r2SCAN+rVV10 gives Hf3Te2 (I4/mmm) an average volume per atom of 25 Å^3/atom.
PBEsol gives a silicon-on-oxygen substitution (SiO) in ruthenium oxide (P4_2/mnm) (site fraction 1/16) a substitution energy of 4.8 eV.